{"formula": "monoclinic W2GaLiO8", "sg": "#13", "xc": "r2SCAN", "u_rms(Li) along a at 298 K [Å]": 0.131, "√⟨u_b²⟩ of Li at 298 K [Å]": 0.143, "Li c-axis RMS displacement at 298 K [Å]": 0.125, "u_rms(Ga) along a at 298 K [Å]": 0.072, "√⟨u_b²⟩ of Ga at 298 K [Å]": 0.073, "Ga c-axis RMS displacement at 298 K [Å]": 0.064}
{"formula": "orthorhombic VAg3Se2S2", "sg": "#35", "case": "holes", "xc": "r2SCAN + spin-orbit coupling", "remark": "The undoped crystal's own electrons and holes change the coefficient by 10 μV/K or more up to 10¹⁸ per cm³ at 600 K and up to 10¹⁹ at 900 K, and the second set's often at heavier doping and lower temperature too. Those values hang on the gap, and on giving electrons and holes the same relaxation time. r2SCAN usually makes a gap too narrow. HSE06 gives these bands a gap of 1.57 eV", "(PF/τ)_max (300 K) [×10¹⁰ W/(m K² s)]": 15, "(PF/τ)_max (600 K) [×10¹⁰ W/(m K² s)]": 40, "(PF/τ)_max (900 K) [×10¹⁰ W/(m K² s)]": 59}